## 1T-titanium ditelluride, two-dimensional (2D) nanosheet, 2-layer-thick film
PBE+D3(BJ) results
electronic DOS in a window of about ±0.2 eV centered on the Fermi energy: 0.471 states/eV per atom

## BiSb3Se6 in Cm, sheet, 2 layers
HSE06@PBE results
IP: 5.54 eV

## Ag$_{2}$SnTe$_{3}$ in Imm2, (100)-oriented surface, 9.1 Å thin film
DFT (LDA) results
remark: doubtful
electronic DOS in a window of about ±0.2 eV centered on the Fermi energy: 0.151 states/eV per atom

## InGa$_{5}$As$_{5}$Sb in P3m1, neutral antimony on the gallium site (site 5 of 5), 36-atom cell, chemical potentials of the pure elements
PBE+D3(BJ) results
remark: doubtful: it includes the strain energy of another functional's geometry
energy of formation: 2.19 eV

## Cd2SeTe in P3m1, (11-20) surface, 4.4 Å film
DFT-PBEsol results
electron affinity (EA): 3.45 eV

## In$_{2}$AlGaO$_{6}$ in R3
RPBE+D3 results
V/N: 11.3 Å³ per atom

## WSSe in P$\bar{6}$m2, bismuth incorporated on the selenium sublattice, 1/8 substitution
DFT-HSE06 results
remark: doubtful: the k-mesh, or the interpolation on it, may be too coarse
total magnetization of the cell: 0.000 Bohr magnetons
largest atomic spin magnetic moment: 0.000 Bohr magnetons

## Ba6SnSiO10 in I-42m
DFT-PBEsol results
V/N: 17.1 Å³ per atom

## In$_{4}$GaAs$_{2}$Sb$_{3}$ in Cm, (010)-oriented surface, 6.7 Å thin film
PBEsol+D3 results
remark: doubtful: it includes the strain energy of another functional's geometry
specific surface energy: 0.65 J m⁻²

## Ba$_{2}$S$_{3}$ in I4$_{1}$md, (110)-oriented surface, 4.2 Å thin film
DFT-PBEsol results
electron affinity (EA): 2.51 eV

## HfZrTiN$_{3}$ in Imm2, neutral zirconium on the hafnium site, supercell size: 30 atoms
DFT-PBEsol results
average outward displacement of the defect's nearest neighbors: 0.029 Å
maximum host-atom displacement: 0.034 Å

## Zn$_{3}$SeTe$_{2}$ in P3m1, (11$\bar{2}$0)-oriented surface, 4.2 Å thin film
HSE06@PBE results
computed energy band gap: 3.27 eV

## Ag$_{2}$AlInW$_{4}$O$_{16}$ in P2
DFT-r2SCAN results
avg. distance from In to its 6 NNs: 2.147 Å
avg. distance from Al to its 6 NNs: 1.963 Å

## Ti$_{5}$MoN$_{6}$ in C2/m
PET-OMat-S (machine-learned potential) results
remark: without LO-TO splitting
top zone-centre optical mode: 576 cm-1

## WSiC2 in P3m1, (11-20) surface, 6.2 Å film
r2SCAN+rVV10 results
remark: doubtful
E$_{vac}$ − E$_{F}$: 4.80 eV

## O1-lithium titanium disulfide
DFT-PBEsol results
a-axis length: 3.383 Å
c-axis length: 6.156 Å
observed: a = 3.455, c = 6.195 Å

## Sb$_{2}$Te$_{3}$ (antimony(III) telluride) in Pnma, two-dimensional (2D) nanosheet, 1 monolayer
PBE+D3 results
electron affinity (EA): 4.19 eV

## ordered In$_{0.5}$Ga$_{0.5}$N in Cm, (010)-oriented surface, 6.7 Å thin film
PET-MAD-S 1.6 (machine-learned potential) results
specific surface energy: 1.52 J m⁻²

## SiO$_{2}$ (silicon dioxide), (001) surface slab, approximately 9 Å thick, with Se on the outermost O sites
PBE+D4 results
IP: 6.45 eV

## CaMgSi (calcium magnesium silicide) in Pnma, neutral magnesium on the silicon site, supercell size: 24 atoms
DFT-r2SCAN results
computed E$_{gap}$ (HOMO-LUMO): 0.000 eV

## In$_{6}$Ga$_{2}$P$_{6}$AsSb in Cm
AM05 results
E$_{mix}$ (ref. In$_{8}$P$_{6}$AsSb and Ga$_{8}$P$_{6}$AsSb, both Cm): 6.416 meV atom⁻¹

## ordered NiGe$_{0.5}$Si$_{0.5}$ in Pmn2$_{1}$, (010)-oriented surface, 5.3 Å thin film
DFT-PBE results
electronic DOS in a window of about ±0.2 eV centered on the Fermi energy: 0.762 states/eV per atom

## ordered Mg$_{0.6}$Zn$_{0.4}$O in C2/m, (100)-oriented surface, 17.5 Å thin film
DFT-PBE results
specific surface energy: 2.37 J m⁻²

## ordered Sn$_{0.125}$Si$_{0.375}$Ge$_{0.5}$ in P$\bar{4}$3m
AM05 results
E$_{mix}$ (ref. SiGe and SnGe, both F$\bar{4}$3m): 37.15 meV atom⁻¹

## Ta$_{2}$PdS$_{6}$ in C2/m, neutral hydrogen in an interstitial position, 27-atom cell, chemical potentials of the pure elements
r2SCAN+rVV10 results
remark: doubtful: it includes the strain energy of another functional's geometry
energy of formation: 0.20 eV

## CdBiS2Br in C2/m, (110) surface, 7.8 Å film
MACE-MPA-0 (machine-learned potential) results
specific surface energy: 0.22 J m⁻²

## Ga2TeSe in P-3m1, sheet, 3 layers
PBE+D3 results
remark: doubtful
IP: 5.18 eV

## CoNiSi4 in I41/amd, (110) surface, 3.8 Å film
DFT-r2SCAN results
remark: doubtful: it includes the strain energy of another functional's geometry
specific surface energy: 1.69 J m⁻²

## NiFe in P-6m2
DFT-PBE results
remark: doubtful: it includes the strain energy of another functional's geometry
E$_{form}$: 0.01 eV per atom

## ordered Ga$_{0.8}$Al$_{0.2}$P in R3m, (11$\bar{2}$0)-oriented surface, 5.8 Å thin film
DFT-r2SCAN results
specific surface energy: 1.00 J m⁻²

## In2AlAs2Sb in Imm2, (010) surface, 8.6 Å film
rSCAN results
IP: 4.95 eV

## ordered Ge$_{0.5}$Si$_{2.5}$N$_{4}$ in I$\bar{4}$, bismuth incorporated on the silicon sublattice (site 2 of 2), 1/20 substitution
MACE-MPA-0 (machine-learned potential) results
substitution energy E$_{sub}$: 5.72 eV